According to MACE-MPA-0 (machine-learned potential), Si2N2O (disilicon dinitride oxide) (space group Cmc21, No. 36) has a lowest zone-centre optic mode frequency (negative when imaginary) of 164.8 cm-1.